1. reaction Mo(Cp)* → Mo(cyclo[CCHCHCHCH])* + H* on Mo(110): optB88-vdW//rev-vdW-DF2 (remark: this method puts whole depositions too far uphill) energy change of the surface reaction, each species adsorbed on its own -0.28 eV
2. O-doped layered hexagonal Al$_{0.75}$Sc$_{0.25}$N, held flat, with O on 12.5% of anion sites and 4.17% of cation sites vacant for compensation, cell and ions relaxed to zero stress, single Al$_{34}$Sc$_{12}$N$_{42}$O$_{6}$ SQS cell: r2SCAN+rVV10 effective CN of Al 4.6, average bond length of Al 1.951 Å, effective CN of Sc 4.9, average bond length of Sc 2.098 Å, effective CN of N 4.5, average bond length of N 1.985 Å
3. ZrO$_{2}$ (polar orthorhombic Pca2₁) doped with Ca on 3.12% of the cation sublattice and charge-balanced by vacancies on 1.56% of O sites, (001) film, in-plane biaxial strain +1%, a single quasi-random Zr$_{31}$CaO$_{63}$ configuration: DFT-LDA (remark: not checked against measurements) lattice parameter a 5.266 Å, b lattice parameter 5.070 Å, lattice parameter c 5.016 Å
4. clean monoclinic HfO$_{2}$($\bar{1}$11) surface, etch step Cl2(g) → Cl (on 1 Hf and 1 O) + Cl (on 1 Hf) (Cl2 breaking its Cl-Cl bond), 1.31 nm² supercell: HSE06-D3(BJ)//r2SCAN+rVV10 (remark: not checked against measurements; a higher saddle may lie on the way; the saddle covers only a later part of the step; the saddle covers only part of the step) reverse activation energy 0.46 eV
5. bare AlN(10$\bar{1}$0) surface, surface Al atom (bonded to 3 N, and to N of the adsorbate; 0.1 Å below the adsorbate-free surface's top heavy atom) beside intact adsorbed NF3, coverage 1.08 × 10¹⁴ cm⁻²: PBEsol ΔSCF on r2SCAN+rVV10 geometries (remark: its lab check passed, but had no case like this; its calibration, in a metal, may not carry over; at best metastable, as a reacted form is lower) Al 2p3/2 binding energy (referenced to the vacuum level of the adsorbate-free surface, calibrated to one measured line) 78.22 eV
6. Al (Fm$\bar{3}$m), N$_\text{i}$ center, most stable position, N coordination: 4 Al, N source: N$_{2}$(g): PBEsol on rescaled r2SCAN geometries (remark: the same calculation in r2SCAN missed its lab check on heats of solution) E$_{sol}$ (no ZPE) -0.87 eV, dissolution energy with r2SCAN zero-point correction -0.84 eV
7. beta′-AgZn (Pm-3m): DFT (r2SCAN) (remark: not checked against measurements) combined area of the spin-up and spin-down Fermi surfaces 37.5 Å⁻², v$_{F}$ (Fermi-surface average) 15.5 ×10⁵ m/s, g(E$_{F}$), electronic density of states per atom at the Fermi level 0.234 states/(eV atom)
8. amorphous In-Ga-Zn-O (In:Ga:Zn = 4:1:1), In atom (bonded to 5 O and 1 H; to 5 O without the defect; 1.91 Å from the defect) at interstitial H (charge -1; as H on metal; nearest metals In at 1.8 Å, In at 1.9 Å, Zn at 3.1 Å, In at 3.3 Å and Ga at 3.3 Å): DFT (r2SCAN) (remark: such values missed their lab check, which had only other elements; a learned potential made the glass; usually not the lowest form at this charge) ¹¹⁵In C_Q 171 MHz, EFG tensor asymmetry 0.67
9. reaction Al(iPr-amd)(CH3)* → Al(iPr-amd)* + CH3* on Al/Co-terminated CoAl(110), iPr-amd: N,N'-diisopropylacetamidinate: r2SCAN+rVV10//rev-vdW-DF2 (remark: the same calculation in rev-vdW-DF2 missed its lab check; no saddle, as the path falls straight to the products; the slab's lower magnetic state isn't used) maximum energy along the proposed reaction path, relative to the adsorbed reactant 0.00 eV
10. dissociative electron attachment to gas-phase CF$_{3}$CH$_{2}$OCF$_{2}$CHF$_{2}$ producing CHF$_{2}$CF$_{2}$OCH$_{2}$⁻ and CF$_{3}$, parent molecule: 1,1,2,2-tetrafluoroethyl 2,2,2-trifluoroethyl ether: r2SCAN-D4//ωB97X-D3(BJ) (remark: not checked against measurements) minimum energy thermochemically required for the reaction at 0 K 2.84 eV
11. gas-phase reaction WHBr4 → WBr3 + HBr: PBE0-D3(BJ) (remark: not checked against measurements; the products need a change of spin) one-step enthalpy of the transition state relative to the reactants at 298 K 190.5 kJ/mol, one-step entropy change on activation at 298 K and 1 bar 25 J/(mol K)
12. wurtzite AlN co-doped with Zn (16.7% of cation sites) and Zr (16.7% of cation sites), cell and ions relaxed to zero stress, single Al$_{32}$Zn$_{8}$Zr$_{8}$N$_{48}$ SQS cell: DFT (r2SCAN) (remark: the same calculation in HSE06 missed its lab check) theoretical E$_{g}$ (counting any defect levels) 2.18 eV
13. an O vacancy with added 2 H near the interface of Al2O3 on Si(001), 0.2 Å into the amorphous Al2O3 from interface 1, the upper (001) face of Si against Al2O3: HISS (remark: one site in one model; the passivant doesn't stay bonded at the defect; includes a wider rearrangement of the stack; its depth differs with its charge; the same calculation in HSE06 missed its lab check) E(+2/0) − E$_{V}$, with E$_{V}$ of Si 0.37 eV
14. rutile TiO$_{2}$ with 2 Ti replaced by Y and 1 oxygen vacancy in a supercell of 8 formula units, (110) film commensurately strained to a MoO$_{2}$ substrate, minimum-energy configuration among those examined, C2, ideal rutile axes ordered a ≤ b, single domain, 0 K, all strains held constant: DFT (PBEsol) (remark: the same calculation in r2SCAN+rVV10 missed its lab check; the rutile cell is partly reconstructed; functionals give different space groups; for one orientation of the dopants; undoped rutile TiO2 comes out much too soft) mean static relative permittivity 37.3, through-thickness static relative permittivity 10.3, static ε$_{r}$ (E ∥ a) 42.9, static dielectric constant along b 42.9, static relative permittivity along the c axis 26.0
15. pseudomorphic W overlayer on Rh(100), 2 ML film: r2SCAN+rVV10 vacuum level relative to the Fermi level 4.88 eV, d$_{min}$(first layer–Rh_sub) 2.67 Å, average Bader charge of the first-layer atoms 0.51 e, layer-resolved Hirshfeld spin moment per atom of the top layer, absolute value 0.00 μB, first moment of the top layer's d-projected DOS relative to E$_{F}$ -0.09 eV
16. beta-Si3N4 (P63/m), C on Si's site next to a vacancy of N, charge +1, on the N site with 3 Si at 1.73 Å, atom: Si with 3 N at 1.74 to 1.76 Å, 1.6 Å from the defect: HSE06 ΔSCF on r2SCAN geometries (remark: such values missed their lab check; the frozen core may make Si's shifts 10 to 20% too large) Si 2p BE shift vs. pristine crystal 0.05 eV